First-principles data

hafnium vanadium tin sulfide Hf2VSnS8 [P2/m, #10], 2D sheet, 1L | r²SCAN+D3(BJ) | largest single-site spin moment (m_max): 1.079 μB